Task: estimate the r2SCAN+U+rVV10 result for monoclinic RbSrTiBr6 [Cc].
Answer: net moment 0.11 μB/atom

Task: estimate the r2SCAN+U result for tetragonal Ba2La2Cu2Ti2O11 [P4/mmm].
Answer: net moment 0.00 μB/atom

Task: estimate the r²SCAN result for Co4Ni8Cu [C2/m].
Answer: net moment 1.03 μB/atom

Q: What does r²SCAN give for tetragonal Sc2CoRh [P4/mmm]?
A: The net moment is 0.00 μB/atom.

Q: What does r²SCAN give for triclinic TlRu2(P2O7)2 [P-1]?
A: The net moment is 0.00 μB/atom.

Q: What does r2SCAN+U give for RbK2NpCl6 [P21/c]?
A: The net moment is 0.40 μB/atom.

Task: estimate the r2SCAN+rVV10 result for monoclinic Rb3Y2US6 [C2/m].
Answer: net moment 0.25 μB/atom

Q: What does r²SCAN give for monoclinic Cu3GaF8 [C2]?
A: The net moment is 0.17 μB/atom.

Task: estimate the r²SCAN result for monoclinic Ca2Ag3RuO6 [C2/m].
Answer: net moment 0.00 μB/atom

Task: estimate the r²SCAN result for Na3Ca2ReO6 [C2/m].
Answer: net moment 0.00 μB/atom

Q: What does r2SCAN+U give for monoclinic KV2(PO4)3 [Cc]?
A: The net moment is 0.11 μB/atom.

Q: What does r²SCAN give for orthorhombic YSc5In6 [Immm]?
A: The net moment is 0.00 μB/atom.

Task: estimate the r²SCAN result for monoclinic Ga3Am(BO3)4 [C2].
Answer: net moment 0.30 μB/atom

Task: estimate the r²SCAN result for tetragonal ScMn2Si2 [I4/mmm].
Answer: net moment 0.00 μB/atom

When Fe1.5Ge (alloy, Ni2In type, P63/mmc) is measured, the saturation moment per atom is 0.84 μB.
Task: estimate the r²SCAN result for Fe3Ge2 [P-6m2].
Answer: net moment 1.40 μB/atom

Task: estimate the r²SCAN result for orthorhombic Ti6IrSn [Amm2].
Answer: net moment 0.00 μB/atom